DFT results

a ferroelectric Pca2_1 Hf0.5Zr0.5O2(001) film sandwiched between O-terminated IrO2(100) electrodes under short-circuit conditions (6 cation planes thick, ordered alloy, rutile IrO2 strained to fit the film, abrupt single-domain model, polarization counted from cubic fluorite, polarity named as it started, at the interface that the polarization points toward) was studied in r2SCAN+rVV10 (remark: not checked against measurements; the film distorted out of its phase; the film reconstructed here), where its number of contacts from film O to electrode Ir, normalized by interface area equals 7.6 per nm², its minimum d(O–Ir) across the interface (film O, electrode Ir) equals 1.89 Å, its average O–Ir contact length (O in the film, Ir in the electrode) equals 2.00 Å, its number of contacts from film Hf to electrode O, normalized by interface area equals 5.0 per nm², its minimum d(Hf–O) across the interface (film Hf, electrode O) equals 2.05 Å and its average Hf–O contact length (Hf in the film, O in the electrode) equals 2.16 Å.